Computed values

We ran WC on a substitutional Sb impurity at the Pb site (site 3 of 3) in trigonal Pb3Hf2SnO9 (space group #156) (1 in every 9 substituted) (remark: doubtful: it includes the strain energy of another functional's geometry) and found that its substitution energy is 2.3 eV.